DFT results

| Formula | Case | Method | Ground-state Bader charge of Ti [e] | Bader charge difference Δq of Ti (defective minus pristine crystal) [e] |
|---|---|---|---|---|
| rutile TiO₂ | substitutional osmium impurity at the titanium site, charge +4, atom: Ti with 6 O at 1.87 to 2.13 Å, 3.7 Å from the defect | r2SCAN meta-GGA | 2.34 | 0.00 |